Calculated properties

Formula & Space group & Case & Functional & Result \\
\hline
C40 TaGe2 & P6422 & - & GGA-PBEsol & density of states N(E) averaged over approximately E$_{F}$ ± 0.4 eV 0.321 states/eV per atom; G$_{VRH}$ 117.0 GPa; Young's modulus E in the Hill approximation 284.2 GPa; second-order elastic constant C$_{11}$ 303.8 GPa; second-order elastic constant C$_{12}$ 82.17 GPa; second-order elastic constant C$_{13}$ 78.38 GPa \\
MgMoIr$_{2}$ & P4/mmm & $\mathrm{Fe_{Mo}}$, 1 in 8 & HSE & density of states N(E) averaged over approximately E$_{F}$ ± 0.4 eV 0.382 states/eV per atom; spin polarisation in the vicinity of the Fermi level -1.20 %; total magnetization of the cell 3.126 μB; largest atomic spin magnetic moment 3.585 μB \\